First-principles data

## an O vacancy with added N near the interface of amorphous SiO2 on amorphous InGaZnO4, 6.4 Å into the amorphous InGaZnO4 from interface 1
HSE06 results
remark: one site in one model; a nearby site is lower; a lower state of another sort isn't counted; a lower structure may be missing; includes a wider rearrangement of the stack; an unsure charge correction; not checked against measurements
passivation energy with respect to molecular N2 for EF at midgap of amorphous InGaZnO4 (exothermic < 0): -0.36 eV
reaction energy of passivation by NH3 with release of 3/2 H2, Fermi level at midgap of amorphous InGaZnO4 (negative = exothermic): 0.76 eV